| compound | space group | case | functional | result |
|---|---|---|---|---|
| CaZrPt₂As₂ (calcium zirconium platinum arsenide) | P6₃/mmc | - | DFT-r2SCAN | share of sunlight that a flat surface absorbs 57 %; plasmonic quality −ε1/ε2 at 633 nm 0.00; reflectance at 633 nm 36 %; transmittance of daylight through a film 10 nm thick 41 %; contrast of the reflectance between polarisations at 633 nm 7 points; ratio of the second-greatest to the greatest of the three principal plasma energies 0.92 |
| MgIn₂Cl₄ (magnesium indium chloride) | Fd3̄m | - | DFT-r2SCAN | density 2.97 g/cm³; energy above competing phases 90 meV/atom; cohesive energy 3.07 eV/atom |
| Sc₂IrH₂ (scandium iridium hydride) | I4/mmm | - | DFT-r2SCAN | plasma energy in r2SCAN 3.82 eV; resistivity at 300 K of a square wire 8 nm wide in r2SCAN 21.8 μΩ cm; phonon-limited resistivity at 77 K by Ziman's formula in r2SCAN 1.15 μΩ cm; rise of the phonon-limited resistivity with temperature at 300 K in r2SCAN 0.434 % per K; Drude lifetime of the electrons at 300 K in r2SCAN 28.0 fs; ratio of the highest to the lowest resistivity by direction in r2SCAN 1.36 |
| BaSr5 | Cmmm | - | DFT-r2SCAN | density 2.73 g/cm³; cohesive energy 1.82 eV/atom |
| Ca₅Sb₂O₂ | P4/mmm | carriers: both | HSE06 with spin-orbit coupling where it matters | electron effective mass 0.26 electron masses |
| ReTc3 | Pm-3m | - | a calculation of the electrons' pair interaction (RPA screening on LDA's bands) | screened Coulomb repulsion μ 0.35 |
| bismuth chloride | P6₃/m | - | DFT (LDA) | depth of absorption at 30.4 nm by TDDFT 78.9 nm; depth of absorption at 58.4 nm by TDDFT 14.4 nm; reflectance at 30.4 nm by TDDFT 0.16 %; reflectance at 58.4 nm by TDDFT 5.7 %; depth of absorption at 30.4 nm over that at 58.4 nm 5.5 |
| LiNi₂FeO₄ (lithium nickel iron oxide) | I4̄m2 | - | r2SCAN+U | volume 8.9 Å³ per atom |